Relaxed structures from a DFT study of these cases:
- a 2-atom Mn cluster on bare wurtzite ZnO(10-10)
- a single Mn adatom on bare wurtzite ZnO(10-10)
- a 3-atom Mn cluster on bare wurtzite ZnO(10-10)
- a 4-atom Mn cluster on bare wurtzite ZnO(10-10)
- a 5-atom Mn cluster on bare wurtzite ZnO(10-10)
- a 6-atom Mn cluster on bare wurtzite ZnO(10-10)

They can include metastable forms and reference structures, such as a clean host or a free molecule. Learned potentials proposed many of the starting structures, and made any amorphous part.

A slab (Mn4O64Zn64), relaxed in PBEsol with the first 64 atoms held:
132
Lattice="12.9027 0 0 0 10.3924 0 0 0 27.8" pbc="T T F"
O 1.607 1.972 2
O 4.833 1.972 2
O 8.059 1.972 2
O 11.284 1.972 2
O 1.607 7.168 2
O 4.833 7.168 2
O 8.059 7.168 2
O 11.284 7.168 2
Zn 1.607 0.163 2.344
Zn 4.833 0.163 2.344
Zn 8.059 0.163 2.344
Zn 11.284 0.163 2.344
Zn 1.607 5.359 2.344
Zn 4.833 5.359 2.344
Zn 8.059 5.359 2.344
Zn 11.284 5.359 2.344
Zn 3.22 2.578 2.815
Zn 6.446 2.578 2.815
Zn 9.671 2.578 2.815
Zn 12.897 2.578 2.815
Zn 3.22 7.774 2.815
Zn 6.446 7.774 2.815
Zn 9.671 7.774 2.815
Zn 12.897 7.774 2.815
O 3.22 4.541 2.964
O 6.446 4.541 2.964
O 9.671 4.541 2.964
O 12.897 4.541 2.964
O 3.22 9.737 2.964
O 6.446 9.737 2.964
O 9.671 9.737 2.964
O 12.897 9.737 2.964
O 3.22 1.941 4.765
O 6.446 1.941 4.765
O 9.671 1.941 4.765
O 12.897 1.941 4.765
O 3.22 7.137 4.765
O 6.446 7.137 4.765
O 9.671 7.137 4.765
O 12.897 7.137 4.765
Zn 3.22 5.179 4.878
Zn 6.446 5.179 4.878
Zn 9.671 5.179 4.878
Zn 12.897 5.179 4.878
Zn 3.22 10.376 4.878
Zn 6.446 10.376 4.878
Zn 9.671 10.376 4.878
Zn 12.897 10.376 4.878
Zn 1.607 2.556 5.675
Zn 4.833 2.556 5.675
Zn 8.059 2.556 5.675
Zn 11.284 2.556 5.675
Zn 1.607 7.752 5.675
Zn 4.833 7.752 5.675
Zn 8.059 7.752 5.675
Zn 11.284 7.752 5.675
O 1.607 4.53 5.758
O 4.833 4.53 5.758
O 8.059 4.53 5.758
O 11.284 4.53 5.758
O 1.607 9.726 5.758
O 4.833 9.726 5.758
O 8.059 9.726 5.758
O 11.284 9.726 5.758
O 1.618 1.943 7.561
O 11.275 1.943 7.563
O 4.807 1.952 7.6
O 8.087 1.954 7.604
Zn 1.669 5.177 7.595
Zn 11.223 5.176 7.594
O 4.833 7.125 7.576
O 8.055 7.121 7.575
O 1.628 7.151 7.574
O 11.265 7.15 7.575
Zn 1.633 10.377 7.612
Zn 4.835 10.368 7.641
Zn 8.046 10.37 7.636
Zn 11.261 10.377 7.611
Zn 4.837 5.139 7.657
Zn 8.057 5.135 7.658
O 12.897 4.549 8.395
Zn 12.899 7.791 8.393
Zn 3.179 2.594 8.528
Zn 6.445 2.572 8.469
Zn 9.716 2.593 8.529
Zn 12.9 2.58 8.46
Zn 3.24 7.777 8.473
Zn 6.445 7.779 8.458
Zn 9.649 7.772 8.467
O 12.897 9.745 8.542
O 6.447 4.538 8.6
O 3.209 4.564 8.619
O 9.686 4.561 8.626
O 3.21 9.747 8.606
O 6.444 9.746 8.594
O 9.675 9.743 8.588
Zn 12.898 5.179 10.172
Zn 12.897 0.107 10.321
O 0.001 2.028 10.319
O 12.901 7.155 10.339
Zn 9.583 0.063 10.439
O 6.448 1.947 10.418
O 3.216 7.118 10.412
O 6.444 7.135 10.392
O 9.669 7.111 10.408
Zn 3.284 0.07 10.47
O 3.144 2.019 10.462
O 9.755 2.012 10.471
Zn 6.448 5.163 10.55
Zn 6.439 10.372 10.549
Zn 3.179 5.129 10.557
Zn 9.715 5.123 10.563
Zn 4.821 2.775 11.007
Zn 8.074 2.771 11.009
Zn 1.61 7.912 10.992
Zn 11.281 7.895 10.979
Zn 4.836 7.965 10.991
Zn 8.053 7.965 10.988
O 11.27 9.763 11.338
O 1.46 4.611 11.395
O 4.811 4.59 11.384
O 8.084 4.584 11.388
O 11.432 4.611 11.412
O 1.603 9.768 11.386
O 4.808 9.773 11.386
O 8.075 9.774 11.384
Zn 1.561 2.542 11.585
Zn 11.361 2.492 11.558
Mn 12.889 4.427 12.663
Mn 1.071 0.335 12.948
Mn 11.651 0.173 13.01
Mn 12.825 2.355 13.766

A slab (Mn4O64Zn64), relaxed in rev-vdW-DF2 with the first 64 atoms held:
132
Lattice="12.9027 0 0 0 10.3924 0 0 0 27.8" pbc="T T F"
O 1.607 1.972 2
O 4.833 1.972 2
O 8.059 1.972 2
O 11.284 1.972 2
O 1.607 7.168 2
O 4.833 7.168 2
O 8.059 7.168 2
O 11.284 7.168 2
Zn 1.607 0.163 2.344
Zn 4.833 0.163 2.344
Zn 8.059 0.163 2.344
Zn 11.284 0.163 2.344
Zn 1.607 5.359 2.344
Zn 4.833 5.359 2.344
Zn 8.059 5.359 2.344
Zn 11.284 5.359 2.344
Zn 3.22 2.578 2.815
Zn 6.446 2.578 2.815
Zn 9.671 2.578 2.815
Zn 12.897 2.578 2.815
Zn 3.22 7.774 2.815
Zn 6.446 7.774 2.815
Zn 9.671 7.774 2.815
Zn 12.897 7.774 2.815
O 3.22 4.541 2.964
O 6.446 4.541 2.964
O 9.671 4.541 2.964
O 12.897 4.541 2.964
O 3.22 9.737 2.964
O 6.446 9.737 2.964
O 9.671 9.737 2.964
O 12.897 9.737 2.964
O 3.22 1.941 4.765
O 6.446 1.941 4.765
O 9.671 1.941 4.765
O 12.897 1.941 4.765
O 3.22 7.137 4.765
O 6.446 7.137 4.765
O 9.671 7.137 4.765
O 12.897 7.137 4.765
Zn 3.22 5.179 4.878
Zn 6.446 5.179 4.878
Zn 9.671 5.179 4.878
Zn 12.897 5.179 4.878
Zn 3.22 10.376 4.878
Zn 6.446 10.376 4.878
Zn 9.671 10.376 4.878
Zn 12.897 10.376 4.878
Zn 1.607 2.556 5.675
Zn 4.833 2.556 5.675
Zn 8.059 2.556 5.675
Zn 11.284 2.556 5.675
Zn 1.607 7.752 5.675
Zn 4.833 7.752 5.675
Zn 8.059 7.752 5.675
Zn 11.284 7.752 5.675
O 1.607 4.53 5.758
O 4.833 4.53 5.758
O 8.059 4.53 5.758
O 11.284 4.53 5.758
O 1.607 9.726 5.758
O 4.833 9.726 5.758
O 8.059 9.726 5.758
O 11.284 9.726 5.758
O 1.617 1.94 7.582
O 11.277 1.94 7.584
O 4.807 1.952 7.621
O 8.085 1.954 7.624
Zn 1.669 5.165 7.619
Zn 11.225 5.163 7.619
O 1.627 7.15 7.592
O 4.833 7.128 7.599
O 8.055 7.124 7.597
O 11.266 7.148 7.592
Zn 1.635 10.363 7.637
Zn 11.261 10.363 7.636
Zn 4.838 5.132 7.683
Zn 8.056 5.128 7.684
Zn 4.837 10.357 7.67
Zn 8.045 10.359 7.663
O 12.898 4.533 8.443
Zn 12.9 2.55 8.531
Zn 6.444 2.56 8.531
Zn 3.235 7.76 8.536
Zn 6.445 7.765 8.522
Zn 9.654 7.754 8.53
Zn 12.898 7.773 8.457
Zn 3.178 2.579 8.587
Zn 9.715 2.577 8.585
O 9.674 9.738 8.64
O 12.898 9.741 8.592
O 6.447 4.539 8.66
O 3.21 4.563 8.673
O 9.685 4.559 8.678
O 3.211 9.744 8.66
O 6.444 9.746 8.657
Zn 12.9 5.134 10.242
Zn 12.901 0.081 10.397
O 0.003 2.015 10.415
O 0 7.13 10.401
Zn 3.27 0.044 10.548
Zn 9.603 0.032 10.514
O 6.447 1.943 10.493
O 3.137 2.008 10.533
O 9.76 1.997 10.539
O 3.212 7.117 10.485
O 6.445 7.135 10.473
O 9.671 7.109 10.481
Zn 3.183 5.117 10.632
Zn 6.449 5.149 10.632
Zn 9.711 5.111 10.637
Zn 6.441 10.357 10.635
Zn 4.832 7.938 11.146
Zn 8.057 7.938 11.146
Zn 4.813 2.741 11.158
Zn 8.08 2.737 11.158
Zn 11.294 7.836 11.155
Zn 1.597 7.856 11.167
O 1.461 4.616 11.501
O 4.811 4.578 11.499
O 8.085 4.571 11.503
O 11.436 4.604 11.51
O 1.586 9.744 11.497
O 11.288 9.734 11.456
O 4.802 9.77 11.501
O 8.087 9.772 11.502
Zn 1.569 2.531 11.717
Zn 11.358 2.502 11.666
Mn 12.9 4.524 12.822
Mn 1.128 0.296 13.115
Mn 11.587 0.162 13.166
Mn 12.857 2.362 13.908

A slab (Mn4O64Zn64, net moment 9.3 μB), relaxed in PBEsol with the first 64 atoms held:
132
Lattice="12.9027 0 0 0 10.3924 0 0 0 27.8" pbc="T T F"
O 1.607 1.972 2
O 4.833 1.972 2
O 8.059 1.972 2
O 11.284 1.972 2
O 1.607 7.168 2
O 4.833 7.168 2
O 8.059 7.168 2
O 11.284 7.168 2
Zn 1.607 0.163 2.344
Zn 4.833 0.163 2.344
Zn 8.059 0.163 2.344
Zn 11.284 0.163 2.344
Zn 1.607 5.359 2.344
Zn 4.833 5.359 2.344
Zn 8.059 5.359 2.344
Zn 11.284 5.359 2.344
Zn 3.22 2.578 2.815
Zn 6.446 2.578 2.815
Zn 9.671 2.578 2.815
Zn 12.897 2.578 2.815
Zn 3.22 7.774 2.815
Zn 6.446 7.774 2.815
Zn 9.671 7.774 2.815
Zn 12.897 7.774 2.815
O 3.22 4.541 2.964
O 6.446 4.541 2.964
O 9.671 4.541 2.964
O 12.897 4.541 2.964
O 3.22 9.737 2.964
O 6.446 9.737 2.964
O 9.671 9.737 2.964
O 12.897 9.737 2.964
O 3.22 1.941 4.765
O 6.446 1.941 4.765
O 9.671 1.941 4.765
O 12.897 1.941 4.765
O 3.22 7.137 4.765
O 6.446 7.137 4.765
O 9.671 7.137 4.765
O 12.897 7.137 4.765
Zn 3.22 5.179 4.878
Zn 6.446 5.179 4.878
Zn 9.671 5.179 4.878
Zn 12.897 5.179 4.878
Zn 3.22 10.376 4.878
Zn 6.446 10.376 4.878
Zn 9.671 10.376 4.878
Zn 12.897 10.376 4.878
Zn 1.607 2.556 5.675
Zn 4.833 2.556 5.675
Zn 8.059 2.556 5.675
Zn 11.284 2.556 5.675
Zn 1.607 7.752 5.675
Zn 4.833 7.752 5.675
Zn 8.059 7.752 5.675
Zn 11.284 7.752 5.675
O 1.607 4.53 5.758
O 4.833 4.53 5.758
O 8.059 4.53 5.758
O 11.284 4.53 5.758
O 1.607 9.726 5.758
O 4.833 9.726 5.758
O 8.059 9.726 5.758
O 11.284 9.726 5.758
O 1.629 1.947 7.594
O 4.828 1.939 7.56
O 8.063 1.939 7.56
O 11.262 1.946 7.594
Zn 4.779 5.178 7.596
Zn 8.112 5.178 7.597
O 1.603 7.12 7.574
O 11.288 7.12 7.574
O 4.819 7.154 7.578
O 8.073 7.154 7.578
Zn 1.601 10.363 7.639
Zn 4.817 10.372 7.618
Zn 8.075 10.372 7.618
Zn 11.29 10.363 7.639
Zn 1.604 5.136 7.656
Zn 11.288 5.136 7.656
O 6.446 4.556 8.416
Zn 6.446 7.802 8.4
Zn 3.256 2.596 8.502
Zn 6.446 2.583 8.46
Zn 9.635 2.596 8.502
Zn 12.897 2.568 8.466
Zn 3.197 7.772 8.462
Zn 9.694 7.772 8.463
Zn 12.897 7.777 8.458
O 12.897 4.533 8.6
O 3.235 4.564 8.618
O 9.656 4.564 8.618
O 3.229 9.74 8.597
O 9.662 9.74 8.597
O 12.897 9.743 8.595
O 6.446 9.755 8.581
Zn 6.446 5.181 10.205
O 6.446 2.037 10.326
Zn 6.445 0.107 10.385
O 12.897 1.94 10.413
O 3.276 2.006 10.427
O 9.615 2.006 10.428
O 3.217 7.109 10.404
O 9.674 7.109 10.404
O 12.897 7.129 10.39
O 6.446 7.158 10.35
Zn 3.146 0.053 10.458
Zn 9.745 0.053 10.459
Zn 12.897 5.159 10.549
Zn 12.897 10.366 10.55
Zn 3.267 5.122 10.558
Zn 9.624 5.122 10.559
Zn 1.613 2.774 11.003
Zn 11.278 2.775 11.003
Zn 4.821 7.909 10.961
Zn 8.07 7.91 10.961
Zn 1.601 7.958 10.991
Zn 11.291 7.958 10.991
O 1.633 4.586 11.385
O 4.984 4.601 11.413
O 7.908 4.601 11.414
O 11.258 4.586 11.385
O 1.627 9.766 11.387
O 4.827 9.75 11.386
O 8.064 9.751 11.387
O 11.265 9.765 11.387
Zn 4.853 2.562 11.501
Zn 8.039 2.562 11.501
Mn 6.446 4.214 12.708
Mn 5.078 0.437 12.944
Mn 7.811 0.438 12.944
Mn 6.444 2.118 14.05

A slab (Mn4O64Zn64, net moment 9.5 μB), relaxed in rev-vdW-DF2 with the first 64 atoms held:
132
Lattice="12.9027 0 0 0 10.3924 0 0 0 27.8" pbc="T T F"
O 1.607 1.972 2
O 4.833 1.972 2
O 8.059 1.972 2
O 11.284 1.972 2
O 1.607 7.168 2
O 4.833 7.168 2
O 8.059 7.168 2
O 11.284 7.168 2
Zn 1.607 0.163 2.344
Zn 4.833 0.163 2.344
Zn 8.059 0.163 2.344
Zn 11.284 0.163 2.344
Zn 1.607 5.359 2.344
Zn 4.833 5.359 2.344
Zn 8.059 5.359 2.344
Zn 11.284 5.359 2.344
Zn 3.22 2.578 2.815
Zn 6.446 2.578 2.815
Zn 9.671 2.578 2.815
Zn 12.897 2.578 2.815
Zn 3.22 7.774 2.815
Zn 6.446 7.774 2.815
Zn 9.671 7.774 2.815
Zn 12.897 7.774 2.815
O 3.22 4.541 2.964
O 6.446 4.541 2.964
O 9.671 4.541 2.964
O 12.897 4.541 2.964
O 3.22 9.737 2.964
O 6.446 9.737 2.964
O 9.671 9.737 2.964
O 12.897 9.737 2.964
O 3.22 1.941 4.765
O 6.446 1.941 4.765
O 9.671 1.941 4.765
O 12.897 1.941 4.765
O 3.22 7.137 4.765
O 6.446 7.137 4.765
O 9.671 7.137 4.765
O 12.897 7.137 4.765
Zn 3.22 5.179 4.878
Zn 6.446 5.179 4.878
Zn 9.671 5.179 4.878
Zn 12.897 5.179 4.878
Zn 3.22 10.376 4.878
Zn 6.446 10.376 4.878
Zn 9.671 10.376 4.878
Zn 12.897 10.376 4.878
Zn 1.607 2.556 5.675
Zn 4.833 2.556 5.675
Zn 8.059 2.556 5.675
Zn 11.284 2.556 5.675
Zn 1.607 7.752 5.675
Zn 4.833 7.752 5.675
Zn 8.059 7.752 5.675
Zn 11.284 7.752 5.675
O 1.607 4.53 5.758
O 4.833 4.53 5.758
O 8.059 4.53 5.758
O 11.284 4.53 5.758
O 1.607 9.726 5.758
O 4.833 9.726 5.758
O 8.059 9.726 5.758
O 11.284 9.726 5.758
O 1.627 1.947 7.614
O 4.829 1.94 7.581
O 8.062 1.94 7.582
O 11.264 1.947 7.614
Zn 4.781 5.165 7.622
Zn 8.11 5.165 7.622
O 1.603 7.123 7.596
O 11.288 7.123 7.596
O 4.819 7.151 7.596
O 8.072 7.151 7.596
Zn 4.815 10.361 7.642
Zn 8.076 10.361 7.642
Zn 1.603 5.128 7.683
Zn 11.288 5.128 7.683
Zn 1.599 10.352 7.666
Zn 11.292 10.353 7.666
Zn 6.446 2.562 8.526
Zn 12.897 2.555 8.529
O 6.446 4.549 8.476
Zn 3.201 7.752 8.525
Zn 6.446 7.78 8.464
Zn 9.69 7.752 8.525
Zn 12.897 7.763 8.521
Zn 3.254 2.583 8.558
Zn 9.637 2.583 8.558
O 3.229 9.735 8.649
O 6.446 9.748 8.627
O 9.662 9.735 8.65
O 12.897 4.533 8.659
O 3.235 4.564 8.676
O 9.656 4.564 8.676
O 12.897 9.743 8.656
Zn 6.446 5.149 10.288
Zn 6.446 0.081 10.448
O 6.446 2.024 10.413
O 6.446 7.147 10.425
Zn 3.154 0.028 10.529
Zn 9.737 0.028 10.529
O 12.897 1.936 10.49
O 3.276 1.994 10.493
O 9.616 1.994 10.494
O 3.224 7.109 10.481
O 9.667 7.109 10.481
O 12.897 7.127 10.469
Zn 3.268 5.11 10.638
Zn 9.624 5.11 10.639
Zn 12.897 5.144 10.629
Zn 12.897 10.351 10.634
Zn 1.604 7.928 11.147
Zn 4.829 7.878 11.129
Zn 8.062 7.879 11.13
Zn 11.288 7.928 11.147
Zn 1.618 2.743 11.155
Zn 11.273 2.743 11.155
O 1.635 4.576 11.501
O 4.986 4.593 11.528
O 7.906 4.593 11.528
O 11.257 4.577 11.501
O 4.84 9.749 11.507
O 8.051 9.749 11.507
O 1.633 9.759 11.501
O 11.258 9.759 11.501
Zn 4.85 2.545 11.609
Zn 8.042 2.545 11.61
Mn 6.446 4.246 12.876
Mn 5.054 0.425 13.103
Mn 7.835 0.426 13.103
Mn 6.444 2.119 14.278

A slab (Mn5O64Zn64, net moment 5 μB), relaxed in r2SCAN+rVV10 with the first 64 atoms held:
133
Lattice="12.9027 0 0 0 10.3924 0 0 0 27.8" pbc="T T F"
O 1.607 1.972 2
O 4.833 1.972 2
O 8.059 1.972 2
O 11.284 1.972 2
O 1.607 7.168 2
O 4.833 7.168 2
O 8.059 7.168 2
O 11.284 7.168 2
Zn 1.607 0.163 2.344
Zn 4.833 0.163 2.344
Zn 8.059 0.163 2.344
Zn 11.284 0.163 2.344
Zn 1.607 5.359 2.344
Zn 4.833 5.359 2.344
Zn 8.059 5.359 2.344
Zn 11.284 5.359 2.344
Zn 3.22 2.578 2.815
Zn 6.446 2.578 2.815
Zn 9.671 2.578 2.815
Zn 12.897 2.578 2.815
Zn 3.22 7.774 2.815
Zn 6.446 7.774 2.815
Zn 9.671 7.774 2.815
Zn 12.897 7.774 2.815
O 3.22 4.541 2.964
O 6.446 4.541 2.964
O 9.671 4.541 2.964
O 12.897 4.541 2.964
O 3.22 9.737 2.964
O 6.446 9.737 2.964
O 9.671 9.737 2.964
O 12.897 9.737 2.964
O 3.22 1.941 4.765
O 6.446 1.941 4.765
O 9.671 1.941 4.765
O 12.897 1.941 4.765
O 3.22 7.137 4.765
O 6.446 7.137 4.765
O 9.671 7.137 4.765
O 12.897 7.137 4.765
Zn 3.22 5.179 4.878
Zn 6.446 5.179 4.878
Zn 9.671 5.179 4.878
Zn 12.897 5.179 4.878
Zn 3.22 10.376 4.878
Zn 6.446 10.376 4.878
Zn 9.671 10.376 4.878
Zn 12.897 10.376 4.878
Zn 1.607 2.556 5.675
Zn 4.833 2.556 5.675
Zn 8.059 2.556 5.675
Zn 11.284 2.556 5.675
Zn 1.607 7.752 5.675
Zn 4.833 7.752 5.675
Zn 8.059 7.752 5.675
Zn 11.284 7.752 5.675
O 1.607 4.53 5.758
O 4.833 4.53 5.758
O 8.059 4.53 5.758
O 11.284 4.53 5.758
O 1.607 9.726 5.758
O 4.833 9.726 5.758
O 8.059 9.726 5.758
O 11.284 9.726 5.758
O 4.827 1.944 7.55
O 4.858 7.121 7.533
O 11.292 1.928 7.586
O 1.601 1.954 7.57
O 8.045 1.961 7.587
Zn 1.578 5.165 7.634
Zn 4.849 5.168 7.613
Zn 8.07 5.172 7.624
Zn 11.28 5.181 7.647
O 1.589 7.136 7.573
O 8.077 7.133 7.551
O 11.268 7.165 7.611
Zn 1.547 10.378 7.6
Zn 4.831 10.379 7.565
Zn 8.121 10.38 7.601
Zn 11.301 10.333 7.683
Zn 3.235 2.627 8.441
O 3.203 9.667 8.378
O 6.46 9.717 8.399
Zn 0.001 2.589 8.488
Zn 6.402 2.583 8.486
Zn 9.674 2.572 8.467
O 3.226 4.58 8.534
Zn 3.256 7.693 8.457
Zn 6.456 7.74 8.489
Zn -0.001 7.782 8.497
Zn 9.623 7.793 8.531
O 6.457 4.538 8.558
O 9.661 4.544 8.589
O 12.884 4.558 8.598
O 9.666 9.769 8.63
O 0.026 9.757 8.664
Zn 3.24 10.373 10.124
Zn 6.431 10.375 10.176
O 3.231 1.919 10.282
O 6.443 7.149 10.321
O 0.026 1.943 10.427
O 6.352 1.939 10.385
O 9.655 1.93 10.411
Zn 3.222 5.173 10.434
Zn 6.38 5.198 10.401
O 3.28 7.152 10.362
Zn 0.016 5.213 10.548
Zn 9.678 5.26 10.462
O 0.05 7.212 10.461
O 9.577 7.226 10.455
Zn 9.636 10.329 10.584
Zn 0.078 10.375 10.622
Zn 7.991 2.665 10.971
Zn 1.677 2.751 11.029
Zn 11.289 2.777 10.969
Zn 11.255 7.949 11.017
Zn 1.709 7.98 11.052
O 4.833 9.689 11.177
O 4.817 4.369 11.335
O 1.643 4.576 11.342
O 11.26 4.599 11.311
O 8.044 4.516 11.384
O 7.881 9.831 11.4
O 11.312 9.78 11.356
Zn 4.871 7.658 11.522
O 1.886 9.84 11.501
Zn 4.74 2.383 11.581
Zn 7.938 7.783 11.56
Mn 3.683 0.08 12.681
Mn 6.418 9.831 12.802
Mn 4.907 5.374 13.01
Mn 7.779 5.579 13.018
Mn 6.216 7.455 13.925

A slab (Mn5O64Zn64, net moment 23 μB), relaxed in r2SCAN+rVV10 with the first 64 atoms held:
133
Lattice="12.9027 0 0 0 10.3924 0 0 0 27.8" pbc="T T F"
O 1.607 1.972 2
O 4.833 1.972 2
O 8.059 1.972 2
O 11.284 1.972 2
O 1.607 7.168 2
O 4.833 7.168 2
O 8.059 7.168 2
O 11.284 7.168 2
Zn 1.607 0.163 2.344
Zn 4.833 0.163 2.344
Zn 8.059 0.163 2.344
Zn 11.284 0.163 2.344
Zn 1.607 5.359 2.344
Zn 4.833 5.359 2.344
Zn 8.059 5.359 2.344
Zn 11.284 5.359 2.344
Zn 3.22 2.578 2.815
Zn 6.446 2.578 2.815
Zn 9.671 2.578 2.815
Zn 12.897 2.578 2.815
Zn 3.22 7.774 2.815
Zn 6.446 7.774 2.815
Zn 9.671 7.774 2.815
Zn 12.897 7.774 2.815
O 3.22 4.541 2.964
O 6.446 4.541 2.964
O 9.671 4.541 2.964
O 12.897 4.541 2.964
O 3.22 9.737 2.964
O 6.446 9.737 2.964
O 9.671 9.737 2.964
O 12.897 9.737 2.964
O 3.22 1.941 4.765
O 6.446 1.941 4.765
O 9.671 1.941 4.765
O 12.897 1.941 4.765
O 3.22 7.137 4.765
O 6.446 7.137 4.765
O 9.671 7.137 4.765
O 12.897 7.137 4.765
Zn 3.22 5.179 4.878
Zn 6.446 5.179 4.878
Zn 9.671 5.179 4.878
Zn 12.897 5.179 4.878
Zn 3.22 10.376 4.878
Zn 6.446 10.376 4.878
Zn 9.671 10.376 4.878
Zn 12.897 10.376 4.878
Zn 1.607 2.556 5.675
Zn 4.833 2.556 5.675
Zn 8.059 2.556 5.675
Zn 11.284 2.556 5.675
Zn 1.607 7.752 5.675
Zn 4.833 7.752 5.675
Zn 8.059 7.752 5.675
Zn 11.284 7.752 5.675
O 1.607 4.53 5.758
O 4.833 4.53 5.758
O 8.059 4.53 5.758
O 11.284 4.53 5.758
O 1.607 9.726 5.758
O 4.833 9.726 5.758
O 8.059 9.726 5.758
O 11.284 9.726 5.758
O 4.842 1.944 7.552
O 8.05 1.944 7.552
O 1.623 1.954 7.584
O 11.268 1.954 7.585
Zn 1.601 5.16 7.642
Zn 4.83 5.174 7.615
Zn 8.061 5.174 7.615
Zn 11.29 5.16 7.642
O 1.622 7.138 7.579
O 4.846 7.136 7.555
O 8.046 7.136 7.555
O 11.269 7.139 7.579
Zn 1.588 10.369 7.628
Zn 4.818 10.373 7.605
Zn 8.075 10.372 7.606
Zn 11.304 10.369 7.628
Zn 12.897 7.777 8.448
Zn 3.267 2.577 8.499
Zn 6.446 2.578 8.499
Zn 9.625 2.578 8.499
Zn 12.897 2.579 8.465
O 3.232 4.546 8.549
O 6.445 4.548 8.528
O 9.659 4.547 8.55
Zn 6.446 7.748 8.52
Zn 3.261 7.764 8.487
Zn 9.63 7.764 8.487
O 3.211 9.732 8.512
O 6.446 9.714 8.459
O 9.681 9.732 8.513
O 12.897 4.545 8.579
O 12.897 9.743 8.579
Zn 6.444 0.011 10.262
O 6.445 1.963 10.337
Zn 3.151 0.011 10.374
Zn 9.742 0.014 10.374
O 12.898 1.947 10.399
O 3.281 1.969 10.398
O 9.611 1.971 10.399
Zn 3.222 5.139 10.44
Zn 6.446 5.116 10.382
Zn 9.669 5.141 10.44
O 3.282 7.121 10.384
O 6.447 7.106 10.367
O 9.607 7.123 10.385
O 12.896 7.142 10.378
Zn 12.897 5.167 10.534
Zn 12.898 10.361 10.538
Zn 1.644 2.743 10.99
Zn 11.25 2.744 10.989
Zn 1.647 7.921 10.961
Zn 11.242 7.924 10.959
O 4.816 9.695 11.146
O 8.076 9.703 11.144
O 1.632 4.568 11.341
O 11.258 4.569 11.341
O 1.633 9.741 11.329
O 11.26 9.743 11.329
O 4.846 4.448 11.388
O 8.045 4.448 11.387
Zn 7.981 2.424 11.55
Zn 4.853 7.73 11.457
Zn 8.038 7.735 11.459
Zn 4.909 2.423 11.554
Mn 5.063 10.386 12.922
Mn 7.816 10.376 12.924
Mn 4.994 5.545 12.968
Mn 7.901 5.542 12.971
Mn 6.446 7.846 13.608

A slab (Mn5O64Zn64, net moment 5 μB), relaxed in r2SCAN+rVV10 with the first 64 atoms held:
133
Lattice="12.9027 0 0 0 10.3924 0 0 0 27.8" pbc="T T F"
O 1.607 1.972 2
O 4.833 1.972 2
O 8.059 1.972 2
O 11.284 1.972 2
O 1.607 7.168 2
O 4.833 7.168 2
O 8.059 7.168 2
O 11.284 7.168 2
Zn 1.607 0.163 2.344
Zn 4.833 0.163 2.344
Zn 8.059 0.163 2.344
Zn 11.284 0.163 2.344
Zn 1.607 5.359 2.344
Zn 4.833 5.359 2.344
Zn 8.059 5.359 2.344
Zn 11.284 5.359 2.344
Zn 3.22 2.578 2.815
Zn 6.446 2.578 2.815
Zn 9.671 2.578 2.815
Zn 12.897 2.578 2.815
Zn 3.22 7.774 2.815
Zn 6.446 7.774 2.815
Zn 9.671 7.774 2.815
Zn 12.897 7.774 2.815
O 3.22 4.541 2.964
O 6.446 4.541 2.964
O 9.671 4.541 2.964
O 12.897 4.541 2.964
O 3.22 9.737 2.964
O 6.446 9.737 2.964
O 9.671 9.737 2.964
O 12.897 9.737 2.964
O 3.22 1.941 4.765
O 6.446 1.941 4.765
O 9.671 1.941 4.765
O 12.897 1.941 4.765
O 3.22 7.137 4.765
O 6.446 7.137 4.765
O 9.671 7.137 4.765
O 12.897 7.137 4.765
Zn 3.22 5.179 4.878
Zn 6.446 5.179 4.878
Zn 9.671 5.179 4.878
Zn 12.897 5.179 4.878
Zn 3.22 10.376 4.878
Zn 6.446 10.376 4.878
Zn 9.671 10.376 4.878
Zn 12.897 10.376 4.878
Zn 1.607 2.556 5.675
Zn 4.833 2.556 5.675
Zn 8.059 2.556 5.675
Zn 11.284 2.556 5.675
Zn 1.607 7.752 5.675
Zn 4.833 7.752 5.675
Zn 8.059 7.752 5.675
Zn 11.284 7.752 5.675
O 1.607 4.53 5.758
O 4.833 4.53 5.758
O 8.059 4.53 5.758
O 11.284 4.53 5.758
O 1.607 9.726 5.758
O 4.833 9.726 5.758
O 8.059 9.726 5.758
O 11.284 9.726 5.758
O 8.059 1.925 7.568
O 11.28 1.926 7.569
O 1.595 1.956 7.568
O 4.849 1.954 7.566
Zn 1.59 5.178 7.612
Zn 4.848 5.175 7.614
Zn 8.07 5.175 7.632
Zn 11.277 5.175 7.634
O 1.601 7.135 7.551
O 4.839 7.132 7.55
O 8.033 7.149 7.592
O 11.311 7.149 7.592
Zn 1.552 10.374 7.595
Zn 4.891 10.374 7.594
Zn 8.057 10.332 7.658
Zn 11.282 10.333 7.656
Zn 3.224 2.595 8.4
Zn 9.668 2.583 8.448
O 3.222 9.743 8.377
Zn 6.461 2.564 8.47
Zn 12.879 2.569 8.459
O 3.216 4.547 8.537
Zn 0.041 7.792 8.515
Zn 3.222 7.775 8.461
Zn 6.398 7.793 8.512
Zn 9.672 7.764 8.466
O -0.001 4.537 8.566
O 6.446 4.533 8.552
O 9.673 4.549 8.58
O 9.67 9.729 8.581
O 0.008 9.76 8.6
O 6.431 9.759 8.607
Zn 3.231 10.32 10.182
O 3.226 1.925 10.318
Zn 3.219 5.314 10.335
O 3.219 7.232 10.312
O 0.004 1.911 10.386
O 6.432 1.902 10.395
O 9.668 1.94 10.374
Zn 6.517 5.255 10.402
Zn 12.833 5.257 10.42
O 9.673 7.139 10.406
O 0.074 7.204 10.431
O 6.37 7.203 10.423
Zn 9.674 5.171 10.537
Zn 9.667 10.357 10.527
Zn 0.06 10.307 10.553
Zn 6.372 10.298 10.567
Zn 1.621 2.681 10.978
Zn 4.824 2.658 11.035
Zn 8.048 2.739 10.992
Zn 11.287 2.741 10.982
Zn 8.036 7.948 11.009
Zn 11.307 7.953 11.009
O 4.84 4.541 11.239
O 1.605 4.549 11.291
O 8.03 4.56 11.335
O 11.315 4.558 11.339
O 8.032 9.77 11.342
O 11.308 9.777 11.337
O 1.759 9.776 11.366
O 4.677 9.76 11.391
Zn 1.674 7.748 11.551
Zn 4.777 7.715 11.579
Mn 3.206 9.737 12.821
Mn 4.689 5.335 12.988
Mn 1.797 5.409 13.006
Mn 3.296 7.323 13.816
Mn 3.253 4.727 15.035
